DFT results

compound	symmetry	system	theory	remark	substitution energy [eV]
CaPdAlSi2	I-4m2, #119	Ga(Si) defect, 1 in 18	TM	doubtful: it includes the strain energy of another functional's geometry	0.08
Pd13B2	P-1, #2	Cd(Pd) defect (site 6 of 7), 1 in 26	DFT (r2SCAN)	-	-0.58
Ga4SnSb2Se	I-42m, #121	As(Sb) defect, 1 in 10	PBEsol+D3(BJ)	doubtful: it includes the strain energy of another functional's geometry	-0.37
Sn2Te3	R-3m	Se substituting for Te (3-fold site), 1 in 21	PET-OMAD-S (machine-learned potential)	doubtful: it includes the strain energy of another functional's geometry	-0.25
TaCo2	Fd-3m, #227	Li(Ta) defect, 1 in 8	hybrid DFT (HSE06)	doubtful	-0.39
Ca2AgGa3Al4	C222, #21	Hg(Ga) defect (4-fold site), 1 in 9	DFT-PBEsol	doubtful: it relaxed to a cell whose proportions differ from the given one's by over 8%	0.18
Ag2CdSiS4	Pmn21, #31	Ga(Si) defect, 1 in 4	AM05	doubtful: it includes the strain energy of another functional's geometry	0.83
Hf3Zr2CN4	I4/mmm, #139	Ta(Zr) defect, 1 in 10	optPBE-vdW	doubtful: it includes the strain energy of another functional's geometry	1.58
ordered Cd0.5Zn0.5S0.75Se0.25	Fmm2, #42	Te(S) defect (site 2 of 2), 1 in 12	DFT (r2SCAN)	-	1.02
double perovskite strontium aluminum niobate	-	Pt(Nb) defect, 1 in 4	MACE-MPA-0 (machine-learned potential)	-	8.69
TiMo3Se3Te5	P1	S substituting for Se (next to 1 Mo and 2 Ti), 1 in 6	r²SCAN+rVV10	-	-0.49
cubic TiS2	Fd-3m	Lu substituting for Ti, 1 in 16	r²SCAN+D3(BJ)	-	-0.35
CuCoGaO4	Imma, #74	Ni(Co) defect, 1 in 4	DFT-PBEsol	not the ground state; doubtful	0.60
rhombohedral LaAlO3	R-3c	B substituting for Al, 1 in 8	WC	doubtful: it includes the strain energy of another functional's geometry	4.20
Zr2TiMoC4	P-1, #2	Si(C) defect (next to 2 Mo, 1 Ti and 3 Zr), 1 in 16	MACE-MPA-0 (machine-learned potential)	-	1.67
Heusler ScCu2Ga	Fm-3m, #225	W(Sc) defect, 1 in 8	OFR2	doubtful: it includes the strain energy of another functional's geometry	2.62
Rh7Ni2	P-31m, #162	Pt(Ni) defect, 1 in 6	hybrid DFT (HSE06)	-	0.12
In3Al4As4Sb3	Cm, #8	Ge(Al) defect (site 4 of 4), 1 in 12	vdW-DF-cx	doubtful: it includes the strain energy of another functional's geometry	0.99
pyrite-type lead dioxide	-	Ga(Pb) defect, 1 in 8	DFT-PBEsol	-	-0.32
titanium disilicide	P3212, #153	Ta(Ti) defect, 1 in 9	DFT-PBEsol	-	0.07
ordered In0.5Al0.5P0.25Sb0.75	P1, #1	Si(Sb) defect (site 1 of 3), 1 in 12	DFT-PBEsol	-	1.06
NbVFe2	P4/mmm, #123	Ti(V) defect, 1 in 8	DFT-PBEsol	doubtful: it relaxed to a cell whose proportions differ from the given one's by over 8%	-0.12
Sr3CoPtO6	R-3c, #167	Al(Pt) defect, 1 in 4	DFT (r2SCAN)	doubtful: the run may have ended in a false, metastable or unconverged electronic or spin state	-6.50
CaZn11	I41/amd	Cd substituting for Zn (site 1 of 3), 1 in 22	DFT-PBEsol	-	0.03